Calculated properties

monochlorogermane (GeH3Cl) in Cmc21; r2SCAN+D3(BJ); CBM effective mass: 0.56 m0